First-principles data

## V<sub>2</sub>Ni<sub>4</sub>Pt<sub>3</sub> (space group P-1)
r2SCAN results
magnetic moment: 0.11 μB per atom